Simulation summary

compound  space group  case  theory  remark  result
triclinic C17H10N5O8S4  P-1  -  HSE06+D3(BJ)  doubtful  CBM effective mass 6.58 mₑ
monoclinic C5H8O3S2  P21/c  -  DD-r²SCANH  -  calculated minimum direct band gap 6.147 eV
tetragonal HfAgBaNaS4  P-421m  -  DFT-HSE06  -  total energy with respect to the I-4-ordered phase 6.479 meV atom⁻¹
tetragonal Ir2NpSi2  P4/nmm  +1.5% uniaxial deformation along [001]  DFT-r2SCAN  not the ground state  volume per atom 17 Å³/atom